LDA predicts that beta-TaNO has a ΔHf of -2.33 eV per atom.